WMoS4 [P-6m2], -1.5% biaxial strain in the (0001) plane; GFN1-xTB (tight binding) (remark: doubtful: it relaxed to a cell whose proportions differ from the given one's by over 8%); reciprocal of the direction-averaged inverse hole effective mass 0.807 m0; strain energy per atom 5.325 meV per atom; average in-plane stress (σ_xx + σ_yy)/2 (tensile > 0) -3.381 GPa
jadeite (NaAlSi₂O₆) [C2/c, No. 15], (001)-plane biaxial strain: +1.5%; PBE; reciprocal of the direction-averaged inverse hole effective mass 2.593 m0; strain energy per atom 3.082 meV per atom; average in-plane stress (σ_xx + σ_yy)/2 (tensile > 0) 3.313 GPa
ZrNBr (zirconium nitride bromide), nanosheet, both in-plane lattice constants changed by +1%; LDA; reciprocal of the direction-averaged inverse hole effective mass 1.672 m0; strain energy per atom 2.732 meV per atom; avg. in-plane σ_2D (tension > 0) 2.284 N/m
NaMn₂InSe₄ [I4̄2m, No. 121]; PBE; reciprocal of the direction-averaged inverse hole effective mass 1.626 m0; maximum site-projected spin moment 4.045 μB
TiO₂ (titania) [P3₂21, No. 154], (0001)-plane biaxial strain: +2.4%; r2SCAN (remark: doubtful); reciprocal of the direction-averaged inverse hole effective mass 1.598 m0 [expt.: unstrained TiO2 (anatase, I41/amd): hole mass = 0.8 m_e]
Tl₃AsS₃ [R3m, No. 160], [0001]–[112̄0] shear strain: +2.25%; PBE; reciprocal of the direction-averaged inverse hole effective mass 0.387 m0
InGaAl₃N₅ [R3m, No. 160], under biaxial strain of +2% in the (0001) plane, other dimensions fixed; PBE; reciprocal of the direction-averaged inverse hole effective mass 0.658 m0; strain energy per atom 11.63 meV per atom; average in-plane stress (σ_xx + σ_yy)/2 (tensile > 0) 7.680 GPa
Sr₂Cl₂BrI [R3m, No. 160], (0001)-plane biaxial strain: +3.6%; PBE (remark: doubtful); reciprocal of the direction-averaged inverse hole effective mass 1.666 m0
ordered Sb₂Se₁.₅Te₁.₅, nanosheet, both in-plane lattice constants changed by -1.5%; PBE; reciprocal of the direction-averaged inverse hole effective mass 0.201 m0; strain energy per atom 3.581 meV per atom; avg. in-plane σ_2D (tension > 0) -1.266 N/m
BiSbS₃ [C2, No. 5], under biaxial strain of +3% in the (001) plane, other dimensions fixed; r²SCAN+D4; reciprocal of the direction-averaged inverse hole effective mass 0.946 m0; strain energy per atom 5.294 meV per atom; average in-plane stress (σ_xx + σ_yy)/2 (tensile > 0) 0.983 GPa
RbLaAu₄O₈ [I4̄, No. 82]; WC (remark: doubtful); reciprocal of the direction-averaged inverse hole effective mass 3.201 m0
Sb2Se3 [Pnma], +3% uniaxial strain along [010], other dimensions held; PBE+D3(BJ); reciprocal of the direction-averaged inverse hole effective mass 0.412 m0; strain energy per atom 5.514 meV per atom; longitudinal stress in uniaxial tension (+) or compression (−) 2.221 GPa